DFT results

formula & space group & system & method & remark & result \\
\hline
RbNaH2O2 & Pm & N substituting for O (5-fold site), under +1% of biaxial strain in the (001) plane (on the ordered crystal's own axes), 1 in 12 & HSE06 & doubtful & calculated largest eigenvalue gap in the neighborhood of the Fermi level 2.912 eV \\
ordered Cd$_{0.5}$Zn$_{0.5}$Se(11$\bar{2}$0) & P3m1 & 6.2 Å thick film & rev-vdW-DF2 & doubtful: it includes the strain energy of another functional's geometry & γ$_{surf}$ 0.39 J/m2 \\
MoTaS$_2$Te$_2$ & P$\bar{6}$m2 & - & PBE+D3(BJ) & - & a 3.368 Å; cell parameter along the c axis 12.87 Å \\
Ni$_3$PtGe$_2$Si$_2$ & Amm2 & point defect Al$_{Ni}$ (10-fold site), 1 in every 12 substituted & PBE & - & N(E) within ~0.4 eV of E$_F$ 0.357 states/eV per atom \\
CrB-type VB(001) & - & 4.5 Å thick film & PW91 & doubtful & N(E) within ~0.2 eV of E$_F$ 0.439 states/eV per atom \\
YCBr & - & two-dimensional crystal & PBE & - & a 3.796 Å; cell length b 7.043 Å; average nearest-neighbor distance 2.184 Å; thickness d from the bottommost to the topmost atom 6.655 Å; average distance d$_{avg}$ from Br to the 3 nearest atoms 2.951 Å \\
PdPtSi$_2$(010) & Pmc2$_1$ & 12.2 Å thick film & revPBE & - & N(E) within ~0.2 eV of E$_F$ 0.442 states/eV per atom \\
Cd5HgS3Te3 & P3m1 & Bi substituting for Te (site 2 of 3), 16.7% Bi & r2SCAN & - & a 4.374 Å; cell parameter along the c axis 21.99 Å; average distance from the dopant site to its 4 nearest neighbors 2.931 Å; change in cell volume per atom 0.256 % \\
SnZr$_3$ & Fm$\bar{3}$m & point defect V$_{Sn}^{0}$, 32-atom cell, Zr-rich growth conditions & PBEsol & - & defect formation enthalpy ΔH$_f$ 2.63 eV \\
Sr$_2$K$_5$As$_3$ & I4/mmm & - & PBEsol & - & minimum optical phonon frequency ω$_{min}$ at the Γ point (imaginary modes negative) 38.29 1/cm \\
beta-HgS(110) & - & 16.7 Å thick film & Stillinger-Weber (force field) & - & γ$_{surf}$ 0.66 J/m2 \\
AlGa$_2$AsSb$_2$ & Cm & point defect Al$_{i}^{0}$, 36 atoms per supercell, pure elements as reference & AM05 & doubtful: it includes the strain energy of another functional's geometry & defect formation enthalpy ΔH$_f$ 1.10 eV \\